optB88-vdW//rev-vdW-DF2 gives the reaction Rh(Me-amd)(CO)2* + O* → Rh(Me-amd)(CO)* + CO2* on Rh(111) (Me-amd: N,N'-dimethylacetamidinate) (remark: the same calculation in rev-vdW-DF2 missed its lab check; the saddle is only one stage's, and another may be higher; DFT didn't follow the whole path) a reaction barrier referenced to the separately adsorbed reactants of 1.55 eV.

r2SCAN with HSE06 band edges gives Bi on Al's site in CuAu-ordered GaAlAs2 [P-4m2] (an ordered alloy, in the growth that favours it most, with chemical potentials relative to the elements of 0 eV for Bi and -1.2 eV for Al) (remark: not checked against measurements) a formation energy (charge +2, Fermi level at VBM) of 0.38 eV, a formation energy (charge +1, Fermi level at VBM) of 0.76 eV, a formation energy (charge 0, Fermi level at VBM) of 1.70 eV and a ΔH$_{f}$ (E$_{F}$ = E$_{VBM}$ + E$_{g}$/2) of 1.69 eV.

r²SCAN gives C15 Pt$_{2}$Ca [Fd$\bar{3}$m] a unit-cell edge length a of 7.652 angstrom. When it is measured, a = 7.625 Å (MgCu2 type).

RPBE on rescaled r2SCAN geometries predicts that interstitial H paired with Mn substituting for Cu in Cu [Fm$\bar{3}$m] (cell with 108 lattice sites, defect–defect distance 3.13 Å, 3 bridging host atoms, H 6-fold coordinated to Cu) (remark: not checked against measurements) has a binding energy (positive for attraction) of -0.028 eV.

rev-vdW-DF2 gives AlCl₂I adsorbed on the Al/Ni-terminated NiAl(110) surface (remark: this method missed its lab check; a pose with a barely broken bond is lower; some starts fell apart, so it may be short-lived) an adsorption energy, with more negative values meaning stronger binding of -1.83 eV and a formation energy ΔE$_{f}$ with respect to solid aluminum and gaseous HCl, HI and H$_{2}$ of -4.73 eV.

ωB97X-D3(BJ) gives the product-side complex along the gas-phase abstraction path from MoOF$_{4}$ + CH$_{3}$ to MoOF$_{3}$ + CH$_{3}$F (spin doublet) an interatomic distance R(Mo-F) for the bond cleaved during the reaction of 2.25 angstrom, a molybdenum-fluorine bond order from Mayer analysis for the bond that the reaction breaks of 0.20, a C–F distance (bond formed in the reaction) of 1.43 angstrom and a bond order (Mayer) of the C–F bond formed on going from reactants to products of 0.74.

PBE0-D3(BJ) gives the gas-phase reaction MoO2(iPr-amd)2 + NH3 → MoO2(NH2)(iPr-amd) + HiPr-amd (iPr-amd: N,N'-diisopropylacetamidinato) (remark: not checked against measurements) an enthalpy change of the reaction at 298 K of 47.5 kJ mol⁻¹ and a ΔS of reaction at T = 298 K and p = 1 bar of 83 J/(mol K).

r2SCAN+rVV10 on rescaled PBEsol geometries predicts that CoSi$_{2}$(111) (cubic fluorite, unreconstructed (1×1) terrace with a complete Si-Co-Si sandwich outermost) (remark: not checked against measurements) has a surface formation energy of 1.96 J/m2.

HSE06 predicts that near-interface oxygen vacancy in a-HfO$_{2}$/a-In$_{3}$GaZn$_{2}$O$_{8}$ (d = 6.6 Å from interface 2 into a-In$_{3}$GaZn$_{2}$O$_{8}$, first shell 1 Ga / 1 In / 1 Zn) (remark: one site in one model; a metastable level; the defect moves or rebonds away from this site; a nearby site is lower; a lower state of another sort isn't counted; this method missed its lab check) has a (+1/0) charge transition level above the a-In$_{3}$GaZn$_{2}$O$_{8}$ VBM of 1.12 eV, an E$_{CBM}$(a-In$_{3}$GaZn$_{2}$O$_{8}$) − ε(+1/0) of 1.15 eV, a (+1/0) charge transition level above the a-HfO$_{2}$ VBM of 1.34 eV and an E$_{CBM}$(a-HfO$_{2}$) − ε(+1/0) of 4.21 eV.

r2SCAN on r2SCAN+rVV10 geometries predicts that a surface O atom (bonded to H and Hf; accepting an H bond from O; level with the surface's top heavy atom; one of 3 alike) of hydroxylated monoclinic HfO2(-111), with 2.3 terminal OH and 2.3 bridging OH per nm² has a Q$_{Bader}$ of O (ground state) of -1.27 e and an O Bader charge (core-hole state, incl. hole charge) of -0.77 e.

optB86b-vdW on r2SCAN geometries predicts that Fe diffusion via vacancies in TiSi$_{2}$ [Fddd] (occupying the Ti lattice site, associated with a missing Ti atom, lattice constants in the order c > b > a) (remark: the same calculation in r2SCAN missed its lab check; an upper bound; a lower path may be missing) has an activation energy for diffusion with a frozen-in vacancy concentration of 3.36 eV.

DD-RSH-CAM gives Ni$_\text{i}$ in rutile TiO$_{2}$ [P4$_{2}$/mnm] (remark: a lower state may be missing; a further charge may be stable; this method missed its lab check) an upper limit of the stable charge-state range of 4 e and a lower limit of the stable charge states of 0.00 e.

LAK on r2SCAN geometries gives a Zn atom (bonded to 4 O at 1.94 to 1.99 Å) in amorphous InGaZnO$_{4}$ (no defects, quench #6) (remark: such values missed their lab check; a learned potential made the glass) a ⁶⁷Zn quadrupole coupling C_Q (eQV_zz/h) of -14.2 MHz.

ωB97M-V//PBE0-D3(BJ) gives the gas-phase reaction [Mg(NH2)2]2 → 2 Mg(NH2)2 (remark: not checked against measurements) a heat of dissociation at 298 K of 252.1 kJ mol⁻¹, a Gibbs energy change on reaction at 298 K and 1 bar of 198 kJ mol⁻¹, a Gibbs energy change on reaction at 500 K and 1 bar of 161 kJ mol⁻¹ and a Gibbs energy change on reaction at 700 K and 1 bar of 124 kJ mol⁻¹.

RPBE ΔSCF on r2SCAN+rVV10 geometries predicts that an O atom (bonded to C, and to W of the surface; accepting an H bond from O) of intact adsorbed acetylacetone (enol) on pristine W(110) (adsorbate coverage of 0.88 per nm²) (remark: not checked against measurements) has a core-level O 1s binding-energy shift (relative to O bonded to C in gaseous Hacac, after adding the adsorbate-free surface's work function) of -1.21 eV.

rev-vdW-DF2//r2SCAN+rVV10 gives gaseous GaFI2 (remark: only r2SCAN+rVV10 has a lab check's verdict) a ΔE$_{dimerization}$ per dimer (negative if bound) of -1.31 eV.

HSE06 on r2SCAN geometries gives an O atom (bonded to 3 In at 2.03 to 2.13 Å) in amorphous In-Ga-Zn oxide (In:Ga:Zn = 4:1:1) (defect-free, quenched sample 1) (remark: such values missed their lab check; a learned potential made the glass) a C_Q(¹⁷O) of 4.72 MHz.

r2SCAN+rVV10 gives a slab model of the monoclinic Hf$_{0.5}$Zr$_{0.5}$O$_{2}$ (011) surface (P21/c, free-standing, 4 cation layers) (plane-by-plane Hf/Zr ordering, uncovered surfaces) (remark: not checked against measurements; the k-mesh can miss a band edge) a VBM depth below the mean vacuum level of the two faces of 6.42 eV, an electron affinity referenced to the mean vacuum level of the two surfaces of 2.12 eV and a calculated band gap (counting any surface states) of 4.30 eV.

PBEsol ΔSCF on HSE06 geometries gives a Si atom (bonded to 4 O at 1.61 to 1.65 Å; 4.7 Å from the defect's centre; 4.1 Å into the amorphous SiO2 from the interface) at a Si dangling bond (backed by three O) (charge 0; spin moment 1 μB; 3.5 Å into the amorphous SiO2 from the interface) in a stack of SiO$_{2}$-covered Si(110) (model #2) (remark: atoms' shifts narrowly missed their lab check; one small model of the interface; the frozen core made Si's shifts 12% too large in test molecules) an initial-state term of ΔE$_{B}$(Si 2p) relative to the same atom in the defect-free model of 0.01 eV and a final-state contribution to the Si 2p core-level shift relative to the same atom without the defect of -0.01 eV.

r2SCAN molecular dynamics gives a PKA on the Si sublattice of Si [Fd$\bar{3}$m] (struck atom bonded to 4 Si, 144 atoms per cell, 0 K, momentum transfer along [0.69 1 -0.38], 54° off the direction to a bonded atom, Si lying 4.3 Å downrange at a lateral offset of 1.2 Å) a maximum kinetic energy of any atom other than the PKA at a recoil energy of 6.91 eV of 2.2 eV, a maximum kinetic energy of any atom other than the PKA at a recoil energy of 8.29 eV of 2.2 eV, a maximum kinetic energy of any atom other than the PKA at a recoil energy of 9.95 eV of 3.1 eV, a maximum kinetic energy of any atom other than the PKA at a recoil energy of 10.9 eV of 4.3 eV and a maximum kinetic energy of any atom other than the PKA at a recoil energy of 11.9 eV of 0.7 eV.

LAK + Landauer transport predicts that N at the Σ9 (221)[1$\bar{1}$0] symmetric tilt boundary in body-centred cubic Mo (interstitial, 1.12 solute atoms/nm²) (remark: the same calculation in r2SCAN missed its lab check on pure metals' clean boundaries; may not be converged) has a change in specific resistance relative to the clean grain boundary of 0.042 fΩ m², a resistance-area product of 0.986 fΩ m², an average probability of electron reflection of 53.2 % and a G/A (Landauer) of 0.5391 ×10¹⁵ S/m².

HSE06-D3(BJ)//r2SCAN+rVV10 gives the reaction [C6H6N]* + AlMe2(OiPr) → Me* + [C6H6N]AlMe(OiPr) (AlMe2(OiPr) = isopropoxodimethylaluminium) at a full inhibitor layer of aniline (bound by aniline + OH* → C6H6N* + H2O; 4.5 per nm²) on amorphous Al$_{2}$O$_{3}$ with 7.2 OH/nm² (supercell area of 1.11 nm²) (remark: not checked against measurements; a higher saddle may lie on the way; an unconfirmed saddle; one patch of a glass that a learned potential made; the slab has a lower form) a saddle-point energy relative to the isolated reactants of 2.25 eV and an activation barrier from the adsorbed state of 2.80 eV.

transition-state theory on rev-vdW-DF2//r2SCAN+rVV10 gives tetrakis(dimethylamido)hafnium adsorbed on a full inhibitor layer of tris(dimethylamino)(methyl)silane (bound by SiMe(NMe2)3 + H* → SiC5H15N2* + C2H7N; 1.4 per nm²) on amorphous SiO$_{2}$ with 4.1 OH/nm² (supercell area of 1.45 nm²) (remark: not checked against measurements; one patch of a glass that a learned potential made; the slab has a lower form; with estimated vibrations) a k$_{B}$ T² d ln k$_{des}$/dT for molecular desorption at 250 °C of 0.70 eV, a 150 °C rate constant for desorption as the intact molecule, as log10(k/s⁻¹) of 10.7 and a 250 °C rate constant for desorption as the intact molecule, as log10(k/s⁻¹) of 12.3.

HSE06 predicts that Hf$_\text{Ge}$ in α-GeTe (remark: a further charge may be stable; this method missed its lab check) has an upper limit of the stable charge-state range of 2 e and a lower limit of the stable charge states of 0.00 e.

ωB97M-V//ωB97X-D3(BJ) predicts that gas-phase TaCl$_{4}$(NH$_{2}$) fragmenting into TaCl$_{3}$(NH$_{2}$) and atomic chlorine (remark: not checked against measurements) has a bond dissociation energy at 0 K of 3.84 eV.

r²SCAN predicts that the 11 O atoms (those within 4 Å of the defect) at an O vacancy (charge 0; the missing O was bonded to 2 In and 1 Ga; nearest metals Ga at 1.6 Å, In at 2.2 Å, In at 2.6 Å, Ga at 3.0 Å and In at 3.6 Å) in amorphous InGaO_x (In/Ga = 3/1) (remark: not checked against measurements; a learned potential made the glass) has a mean initial-state ΔE$_{B}$(O 1s) relative to the same atoms with no defect of -0.08 eV.

ωB97X-D3(BJ) gives gaseous SnH(OMe)2⁺ (singlet, cation of: hydridodimethoxotin) a centre-to-ligand Sn–H distance of 1.670 angstrom, a centre-to-ligand Sn–O distance of 1.874 angstrom, a smallest hydrogen–tin–oxygen angle of 122 degrees, a largest ∠H–Sn–O of 127 degrees and an angle O-Sn-O of 111 degrees.

ωB97M-V/SMD//B3LYP-D4 gives the aqueous cleavage of the Si-Br bond of Si(SiH3)3-Br (a cluster model of silicon after a halogen's etch) by HF (no further explicit waters, etchant at 1 mol/L, direct path with no adduct) (remark: this method missed its lab check) an electronic energy ΔE of the prereaction complex referenced to the free reactants of -4.5 kJ mol⁻¹, an electronic energy of the transition state relative to the separated reactants (Si-F forms, Si-Br breaks and H transfer) of 116.4 kJ/mol and an electronic energy of the exit-channel complex relative to the separated-reactant asymptote of -6.2 kJ mol⁻¹.

rev-vdW-DF2 predicts that 4L-WSe$_{2}$ with an AbA–BcB–CaC–AbA stacking sequence (sites labeled bottom to top, uppercase for anions, carriers induced equally by top and bottom gates, Fermi-Dirac occupations at 300 K, frozen geometry) (remark: not checked against measurements) has a fraction of the added charge held by layer 1 from the bottom with the stack doped to 3×10¹³ holes per cm² of 0.13, a fraction of the added charge held by layer 2 from the bottom with the stack doped to 3×10¹³ holes per cm² of 0.26, a fraction of the added charge held by layer 3 from the bottom with the stack doped to 3×10¹³ holes per cm² of 0.33, a fraction of the added charge held by layer 4 from the bottom with the stack doped to 3×10¹³ holes per cm² of 0.28, a fraction of the added charge held by layer 1 from the bottom with the stack doped to 1×10¹³ holes per cm² of 0.06 and a fraction of the added charge held by layer 2 from the bottom with the stack doped to 1×10¹³ holes per cm² of 0.27.

GGA-PBEsol predicts that the (21$\bar{3}$1) twin boundary in hcp ruthenium containing phosphorus impurities (solute coverage 1.07 atoms/nm²) (remark: the same calculation in r2SCAN missed its lab check) has an impurity segregation energy at its preferred segregation site, relative to its preferred site in bulk ruthenium (negative if bound) of -2.02 eV.

r2SCAN+rVV10 predicts that the reaction O-H* + HfCp(NMe2)3 → O-Hf(NMe2)3* + CpH (HfCp(NMe2)3 = (cyclopentadienyl)tris(dimethylamido)hafnium) on hydroxylated monoclinic ZrO2(-111), with 4.5 bridging OH per nm² (1.33 nm² cell) (remark: this method missed its lab check on barriers; other bonds change too) has a saddle-point energy relative to the isolated reactants of -0.72 eV.

PBE0-D3(BJ) predicts that the gas-phase reaction BiH2(OtBu) → BiH2(OH) + Me2C=CH2 (remark: not checked against measurements) has an enthalpy of activation at 298 K (one step) of 224.4 kJ mol⁻¹ and an entropy of activation at 298 K and 1 bar (one step) of 8 J/(mol K).